When Mo2WS2Te4 (P3m1, No. 156) (-1% uniaxial strain along [11-20]) is calculated with vdW-DF2, the energy relative to the unstrained structure is 0.967 meV atom⁻¹ and the uniaxial stress (tension positive) is -1.058 GPa.